Calculated properties

We ran r2SCAN+rVV10 on Rb2FeCrSe4 (Fddd) and found that its electron effective mass is 2.40 m_e.
We ran r²SCAN on the strontium titanium oxide SrTi2O5 (Cmcm) and found that its bulk over shear modulus is 2.67, its longitudinal sound speed is 7.04 km/s, its transverse sound speed is 3.52 km/s, its mean sound speed is 3.95 km/s, its Debye temperature is 511 K and its minimum lattice thermal conductivity is 1.5 W/(m K).
We ran r²SCAN on intermetallic Ba3Ga2Sn7 (P2/m) and found that its reflectance (450 nm) is 56 %, its reflectance (550 nm) is 60 %, its reflectance (633 nm) is 60 % and its reflectance (650 nm) is 60 %.
We ran r2SCAN+U+rVV10 on the cesium chromium bromide Cs3Cr2Br9 (P6_3/mmc) and found that its electron mass (in the ab plane) is 3.7 m_e and its electron mass (along c) is 3.5 m_e.
When BaPr2ZnO5 (I4/mcm) is calculated with r²SCAN, the quadrupole coupling size (Zn) is 17.6 MHz and the highest NQR line (Zn) is 5.28 MHz.
When RbNbO3 (P4mm) is calculated with r²SCAN, the bulk over shear modulus is 1.92, the longitudinal sound speed is 4.77 km/s, the transverse sound speed is 2.64 km/s, the mean sound speed is 2.95 km/s, the Debye temperature is 346 K and the minimum lattice thermal conductivity is 0.87 W/(m K).
When Mg6PdSn (P4/mmm) is calculated with r²SCAN, the formation energy is -0.2 eV/atom.
We ran r²SCAN on TlCoNbS3 (P21/m) and found that its mean Bader basin volume (Tl) is 28.9 Å³, its mean Bader basin volume (Co) is 11.4 Å³, its mean Bader basin volume (Nb) is 12.4 Å³ and its mean Bader basin volume (S) is 24.0 Å³.